DFT results

Be2Cr (space group P63/mmc), -0.8% biaxial strain in the (10-10) plane
functional: GGA-PBE
remark: doubtful
density of states within about 0.4 eV of the Fermi level: 0.374 states/eV per atom
energy relative to the unstrained cell: 1.854 meV/atom
mean in-plane stress, positive in tension: -3.669 GPa